| compound | space group | theory | remark | mixing enthalpy with respect to P21/m AgNCO and P21/m AgNCS [meV/atom] |
|---|---|---|---|---|
| Ag₂N₂C₂SO | Pm | rev-vdW-DF2 | doubtful: the cell and its end members may not have kept one structure | 21.82 |